BiRhTe in P213 was studied in r2SCAN, where its largest principal effective mass of holes equals 0.29 m_e, its separation ΔE between the top valence band and the next lower band at the hole band edge equals 0.71 eV, its smallest splitting between the lowest and next conduction bands near the conduction band minimum equals 0.00 eV, its minimum VB1–VB2 splitting over states near the VBM equals 0.43 eV and its electron Fermi surface complexity factor (r2SCAN) equals 3.7. Ca5N6Si2 in C2/m was studied in r2SCAN, where its r2SCAN electronic dielectric constant equals 4.74. Within r2SCAN, KZn2ReN4 in P3 is found to have a crystal density of 5.24 g/cm^3 and a crystal binding energy relative to isolated atoms of 4.03 eV atom⁻¹. Within HSE06, Ca3YSbTe3 in Pm-3m is found to have an enthalpy of formation of -1.56 eV atom⁻¹. BaFe2Se4 in I4/m was studied in r2SCAN, where its electron DOS mass equals 6.40 m_e, its effective electron mass mn* in the direction of lowest mass equals 2.11 m_e, its electron effective mass in the heaviest direction equals 3.02 m_e, its energy of the next band above the CBM at the same k-point, relative to the CBM equals 0.22 eV, its hole density-of-states effective mass equals 6.10 m_e and its hole effective mass in the lightest direction equals 0.65 m_e. Within r²SCAN+rVV10, S3SrTl4 in I4/mcm is found to have a crystal density of 7.84 g/cm^3 and a crystal binding energy relative to isolated atoms of 3.44 eV atom⁻¹. Br2OY in C2/m was studied in r²SCAN+rVV10 with independent particles and HSE06's gap, where absorption reaches 1 per μm (remark: by direct transitions alone, 0.30 eV above the indirect gap), where its photon energy at which the absorption coefficient reaches 1 μm⁻¹ equals 3.57 eV. Within HSE06, BrCl5NbRb in P1 is found to have a calculated band gap of 2.84 eV. BaIn2IrPb2 in Pmma was studied in r2SCAN, where its enthalpy of formation equals -0.42 eV atom⁻¹. Within r²SCAN+rVV10, Cd3I3P in P-3m1 is found to have a net magnetic moment μ of 0.00 Bohr magnetons per atom. Within r²SCAN+rVV10 with independent particles and HSE06's gap, at 589 nm, Cs2SnO2 in P212121 is found to have a Δn at 589 nm (for hν < direct Eg) of 0.087 and a real part of the refractive index at 589 nm (provided the direct gap exceeds the photon energy) of 2.10. Li4O5W in C2/m was studied in r²SCAN+U, harmonic, where its r2SCAN+U frequency of the lowest zone-center optical mode (imaginary reported as negative) equals -38 cm⁻¹, its r2SCAN+U maximum zone-center phonon frequency without the nonanalytic correction equals 852 cm⁻¹, its min ωph(q) over cell-doubling q (r2SCAN+U, < 0 if imaginary) equals -53 cm⁻¹, its imaginary soft-mode frequency from r2SCAN with a Hubbard U correction (most negative value, 0 if none) equals -53 cm⁻¹ and its highest lattice vibrational frequency from r2SCAN with a Hubbard U correction equals 867 cm⁻¹. Ba2HfS4 in I4/mmm was studied in r2SCAN, where its crystal density equals 4.99 g/cm^3, its energy relative to competing phases equals -3 meV per atom and its crystal binding energy relative to isolated atoms equals 5.42 eV atom⁻¹. Within PBEsol, GeNa3NiSr in P4/nmm is found to have a crystal density of 2.73 g/cm^3 and a DOS at the Fermi level of 0.48 per eV per atom. AsCs3O4 in Imm2 was studied in r2SCAN, where its calculated band gap equals 4.10 eV. CuHf in P4/nmm was studied in PBEsol, where its volume equals 16.3 Å³ per atom. NaS4ScZn2 in P3m1 was studied in Boltzmann equation in r²SCAN, where its Tr(κL)/3 at room temperature from DFT (r2SCAN) and the Boltzmann transport equation equals 5.72 W/(m·K). CuSnY in P63mc was studied in r2SCAN, where its width of the spectral range with hyperbolic behavior equals 0.06 eV, its chroma equals 9, its L* value equals 80, its color coordinate a* equals 0.00, its b* value equals 9 and its smallest principal plasma frequency ħω_p equals 1.28 eV. Within PBEsol, K4Li3Be3(BF4)F12 in P-43n is found to have a volume of 15.0 Å³ per atom. Within vdW-DF3-opt2, AgBr8 in C2/m is found to have a volume of 29.5 Å³ per atom. AgInS2 in R-3m was studied in r²SCAN+rVV10, where its electron band mass equals 0.37 m_e. Within r²SCAN+rVV10, BiSr2 in I4/mmm is found to have a width of the spectral range with hyperbolic behavior of 0.06 eV, a chroma of 12, a L* value of 66, a color coordinate a* of -1, a b* value of -12 and a solar absorptance of a flat surface of 66 %. Within r2SCAN, B6CrMg2 in P6/mmm is found to have a site magnetic moment (max.) of 2.24 μB, a μ_0M_s of 0.00 T, an absolute spin polarisation at the Fermi level of 0.0 % and an energy of the lowest non-ferromagnetic order relative to the ferromagnetic state of -76 meV per magnetic atom. Cr2PbSe4 in P2/m was studied in r²SCAN+rVV10, where its net magnetic moment μ equals 0.86 Bohr magnetons per atom. CsF7Lu2 in Cmmm was studied in r2SCAN (remark: without LO-TO splitting), where its maximum zone-center phonon frequency (no LO-TO splitting) equals 504 cm⁻¹. AlIr2Li5Si2 in R-3m was studied in PBE, where its enthalpy of formation equals -0.45 eV atom⁻¹. Within r2SCAN, Ag3P2Te in P21/c is found to have a net magnetic moment μ of 0.00 Bohr magnetons per atom. Hg2Mn4P6Sr3 in C2/m (transition: Néel) was studied in r²SCAN linear response, where its mean-field T_N from linear-response exchange constants equals 741 K. Within optB86b-vdW, Bi(NH2)Se in Immm is found to have a crystal density of 5.59 g/cm^3 and an energy relative to competing phases of 129 meV per atom. Within r2SCAN, B4NbTi2 in Immm is found to have a resistivity ρ at 300 K of 13.1 micro-ohm cm. Ba3F2Sn4 in I4/mmm was studied in r²SCAN+rVV10, where its volume equals 31.6 Å³ per atom. BeNaSb in P63/mmc was studied in HSE06, where its calculated direct band gap equals 2.13 eV and its calculated band gap including spin-orbit coupling equals 1.28 eV.